PtSSe (R3m), R3m order with 50% unlike pairs by HSE06+D3(BJ) (remark: doubtful: it includes the strain energy of another functional's geometry) -> energy relative to the R-3m order with 25% unlike pairs -1.288 meV/atom